Computed values

| formula | space group | system | method | calculated band gap [eV] |
|---|---|---|---|---|
| orthorhombic Ba₄GaO | Pmn2₁ | - | HSE06 hybrid DFT | 0.00 |
| monoclinic Sb₆S₃Se₂Te₄ | Cm | 2D slab, number of layers: 2 | HSE06+D3 | 0.79 |
| NbMoCo2Si2 | Pmn21 | - | DFT (PBEsol) | 0.00 |
| La3ScZn4 | P4/mmm | (110) surface, 7.4 Å film | HSE06 hybrid DFT | 0.00 |
| monoclinic CsMgTlTe₂ | C2/m | - | r2SCANh | 2.15 |
| tetragonal Pd₃CuGa₂(110) slab | P4/mmm | 8.8 Å thick layer | HISS+SOC | 0.00 |
| CaSn₄Se₆ | - | slab cut parallel to the (100) plane, thickness ≈ 9 Å, indices referred to the ordered cell | HSE06 hybrid DFT | 0.00 |
| NiAs-type NbS(10-10) slab | - | 11.3 Å thick layer | HSE12s | 0.00 |
| TiRu5Al4 | P4/mmm | (110) surface, 4.2 Å film | HISS | 0.00 |
| trigonal In₂GaN₃ | P-3m1 | - | r2SCAN meta-GGA | 0.89 |
| tetragonal CaAl₂Se₄(100) slab | I422 | 3.7 Å thick layer | GW (G₀W₀@r2SCAN) | 5.54 |
| PtPd8Sn2 | - | (001) film, about 12 Å thick (on the ordered crystal's own axes), with Au for the outermost Pd | HSE12s | 0.00 |
| orthorhombic NbNiTe₅ | Cmcm | 2D slab, 1-layer-thick film | HSE06+D3(BJ) | 0.00 |
| monoclinic Ba₂SnTe₃ | C2/c | - | TM | 1.70 |
| triclinic CsInBr₃ | P-1 | - | HSE06 hybrid DFT | 3.64 |
| Ba2SnBi2 | Immm | (001) surface, 10.2 Å film | HSE06 hybrid DFT | 0.00 |
| monoclinic CaBi₂O₄ | C2/m | - | OFR2 | 1.94 |
| rhombohedral YScCSe | R3m | - | GW (G₀W₀@r2SCAN) | 0.75 |
| Ta3NbCr8 | P-4m2 | - | DFT (PBEsol) | 0.00 |
| tetragonal ordered Si₀.₅Sn₀.₅(001) slab | P4₃22 | 8.9 Å film with H-terminated surfaces | MS-B86bl | 1.52 |
| LiCaSb | Pnma | (001) surface, 8.2 Å film | HSE12 | 1.52 |
| Rb4Mg2IClBr6 | C2/m | - | LC-ωPBE | 9.47 |
| rhombohedral VMo₆(10-11) slab | R-3m | 7.5 Å thick layer | DFT (PBEsol) | 0.00 |
| trigonal HgBi₂ | P-3m1 | - | r2SCAN meta-GGA | 0.00 |